{"compound": "Zn5S3Te2", "space_group": "Imm2", "method": "DFT-LDA", "harmonic average of the effective mass of holes over crystal directions [m_0]": 0.379}
{"compound": "C6NbTi5", "space_group": "P-3m1", "system": "+1.5% uniaxial deformation along [0001]", "method": "r²SCAN", "average lateral strain [%]": -0.289}
{"compound": "Ir2NbZr2", "space_group": "Immm", "method": "optPBE-vdW", "formation energy per atom [eV per atom]": -0.6}
{"compound": "CaSn3Te4", "space_group": "Pm-3m", "method": "r²SCAN", "remark": "doubtful: the gap is so narrow that the bands may be inverted", "electron effective mass [m_0]": 0.12}
{"compound": "B2Pt", "space_group": "Pmmn", "method": "GGA-PBEsol", "computed bandgap energy [eV]": 0.0}
{"compound": "MgMn2Sc3", "space_group": "P4/mmm", "system": "fixed MgSc3Ru2 cell", "method": "HSE", "density of states N(E) averaged over approximately EF ± 0.2 eV [states/eV per atom]": 0.640, "spin polarization near the Fermi level [%]": -18.46, "maximum local spin moment [Bohr magnetons]": 4.154}
{"compound": "NO2SrTa", "space_group": "P4mm", "method": "GGA-PBEsol", "lowest zone-center optical phonon frequency (negative if imaginary) [cm⁻¹]": 104.2}
{"compound": "NbV4", "space_group": "R-3m", "system": "at p = 12 GPa", "method": "r²SCAN", "density of states N(E) averaged over approximately EF ± 0.2 eV [states/eV per atom]": 1.518}
{"compound": "AsCdGeSb", "space_group": "Cc", "method": "GAM", "lowest zone-center optical phonon frequency (negative if imaginary) [cm⁻¹]": 42.57}
{"compound": "As4Ga2In5N3", "space_group": "R3m", "method": "PET-OMAD-S (machine-learned potential)", "lowest zone-center optical phonon frequency (negative if imaginary) [cm⁻¹]": 23.42}
{"compound": "CuNi2W", "space_group": "P4/mmm", "method": "GGA-PBEsol", "bulk resistivity × MFP, directional mean [10⁻¹⁶ Ω m²]": 8.908, "ρλ figure of merit for basal-plane transport [10⁻¹⁶ Ω m²]": 8.371, "bulk resistivity × MFP, c direction [10⁻¹⁶ Ω m²]": 10.22, "Poisson's ratio from the Hill-averaged bulk and shear moduli": 0.318, "longitudinal sound speed in the polycrystalline material [km/s]": 5.315, "aggregate shear-wave velocity VS [km/s]": 2.744}
{"compound": "AgBa2CuF2Te2", "space_group": "P-4m2", "system": "at p = 1 GPa", "method": "DFT-LDA", "mean atomic volume [A^3/atom]": 22}
{"compound": "AgNaS2Se2Tl2", "space_group": "C2", "method": "DFT-LDA", "remark": "doubtful: it includes the strain energy of another functional's geometry", "formation energy per atom [eV per atom]": -0.3}
{"compound": "Al2MnS2Se2", "space_group": "P1", "method": "r²SCAN", "mean atomic volume [A^3/atom]": 23}
{"compound": "CoHf2", "space_group": "P-3m1", "method": "HSE", "remark": "doubtful", "mean atomic volume [A^3/atom]": 18}
{"compound": "Rb2PdF5", "space_group": "P4/mmm", "system": "-2.4% biaxial strain in the (100) plane", "method": "rev-vdW-DF2", "energy relative to the unstrained structure [meV/atom]": 6.532, "average in-plane stress (tensile positive) [GPa]": -2.286}